Q: What does GGA-PBEsol give for rhombohedral lithium nitride (LiN₃) (space group R-3m, No. 166) (+3.38% shear strain between [0001] and [1-100])?
A: The mean NN distance is 1.435 Å, the shortest center-to-vertex distance in the Li coordination polyhedron is 2.197 Å and the longest Li–neighbour distance in the first coordination sphere is 2.242 Å.

Q: What does LAK give for Bi2Ge2S7 (space group C2/m)?
A: The median optical excitation energy is 4.150 eV.